Simulation summary

According to DFT (r2SCAN), Fe2 La1 Na1 O6 [R32] has a density of 5.67 g/cm³, a cohesive energy of 5.28 eV/atom and a states at Fermi level of 0.182 per eV per atom.
At the DFT (r2SCAN) level, K3 Ni3 O17 Si1 Ta3 [P3m1] shows a volume of 11 Å³ per atom.
At the DFT (r2SCAN) level, SrBeSi5 [Cmc21] shows a calculated band gap of 0.0 eV.
At the DFT (r2SCAN) level, Sc2HfSi [P42/n] (remark: the magnetic order is undecided) shows a net moment of 0.1 μB per atom.